formula	space group	method	result
La4RuIr	Cmmm	GGA-PBEsol	formation enthalpy -0.34 eV/atom
calcium lead oxide (Ca₂Pb₃O₈)	C2/m	r²SCAN	lowest ω_opt(Γ) (< 0 if imaginary) 74.00 cm^-1; average ε_∞ 4.246; directionally averaged long-wavelength refractive index 2.061
Ti₃Ge₄Si₂	C222	GGA-PBEsol	bulk modulus 136 GPa
ordered PdNiGe₀.₅Si₀.₅	P4mm	r²SCAN	bulk resistivity at room temperature 10.8 micro-ohm cm